Calculated properties

With DFT-PBEsol, we obtain for Sn<sub>3</sub>CdSe<sub>4</sub> (110) (P4/mmm, no. 123) (8.8 Å thin film) a work function φ of 3.97 eV.
With DFT-PBEsol, we obtain for WMnBaO<sub>6</sub> (P312, no. 149) a formation enthalpy of -2.36 eV/atom.
Calculations on Mg replacing vanadium in Ca<sub>3</sub>V<sub>2</sub>O<sub>8</sub> (calcium orthovanadate) (C2/m, no. 12) (substituted fraction x = 1/8) with DFT-HSE06 yield a lattice constant a of 10.44 Å, a cell length b of 5.462 Å, a unit-cell edge length c of 6.687 Å, an average bond length at the dopant site (4 nearest neighbors) of 1.953 Å and a relative change in volume per atom of 3.654 %.
Calculations on In<sub>5</sub>Rh<sub>2</sub> (001) (C2/m, no. 12) (14.3 Å thin film) with BEEF-vdW yield a work function φ of 4.17 eV.
With rev-vdW-DF2, we obtain for ordered Sn<sub>0.75</sub>Si<sub>0.25</sub>STe (P1, no. 1) a formation enthalpy of -0.25 eV/atom.
Calculations on Sc<sub>3</sub>S<sub>2</sub> (0001) (R-3c, no. 167) (8.8 Å thin film) with DFT-PBEsol yield a surface energy γ of 1.37 J m-2.
Calculations on an ultrathin sheet of PdTeO<sub>3</sub> (P2<sub>1</sub>/m, no. 11) (1-layer-thick film) with mTASK yield an ionisation energy of 4.42 eV.
Calculations on NbZrNO<sub>3</sub> (P2<sub>1</sub>, no. 4) with DFT-HSE06 yield a lattice constant a of 5.062 Å, a cell length b of 5.090 Å and a unit-cell edge length c of 5.284 Å.
With DFT-PBEsol, we obtain for Ru2ZnAl3 (P4/mmm) an electronic density of states near the Fermi level (within about 0.2 eV) of 0.275 states/eV per atom.
With BLYP, we obtain for the neutral H interstitial in Li<sub>2</sub>SnF<sub>6</sub> (lithium hexafluorostannate) (P4<sub>2</sub>/mnm, no. 136) (36-atom host supercell, chemical potentials taken from the elemental phases) (remark: doubtful: it includes the strain energy of another functional's geometry) an E<sub>f</sub> of 1.33 eV.
Calculations on HgCdGeTe<sub>4</sub> (C2, no. 5) with DFT-HSE06 yield an effective mass of electrons of 0.15 m_e.
Calculations on InBa<sub>3</sub>O (R-3m, no. 166) with DFT-r2SCAN yield a lattice constant a of 7.779 Å and a unit-cell edge length c of 9.545 Å.
Calculations on Li7Mn5O12 (P2/m) with DFT-PBEsol yield a lattice constant a of 4.860 Å, a cell length b of 8.432 Å and a unit-cell edge length c of 5.007 Å.
With BEEF-vdW, we obtain for ordered Hg<sub>0.25</sub>Zn<sub>0.75</sub>Te (010) (Cm, no. 8) (8.7 Å thin film) an electron affinity (EA) of 4.02 eV.
Calculations on Co<sub>2</sub>Fe<sub>8</sub>Si (C2/m, no. 12) with DFT-PBEsol yield a cell volume per atom of 10.8 Å^3/atom.
Calculations on a neutral Sn-site vacancy in a sheet of SnTiS<sub>3</sub>Se (supercell of 36 atoms) with DFT-r2SCAN yield a vertical distance between the top and bottom atoms of 3.384 Å, an average outward displacement of the defect's nearest neighbors of 0.000 Å and a largest host-atom relaxation distance of 0.911 Å.